Calculated properties

According to HSE06 + spin-orbit coupling, Sn5CaTe6 [C2/m] has a Seebeck coefficient α without doping (third most conductive axis, T = 300 K) of 6 μV K⁻¹, a Seebeck coefficient α without doping (third most conductive axis, T = 600 K) of -3 μV K⁻¹ and a Seebeck coefficient α without doping (third most conductive axis, T = 900 K) of 100 μV K⁻¹.

According to HSE06 + spin-orbit coupling, Ge7Si9 [Pm] has an intrinsic thermopower at 600 K of -27 μV K⁻¹ and an intrinsic thermopower at 900 K of -7 μV K⁻¹.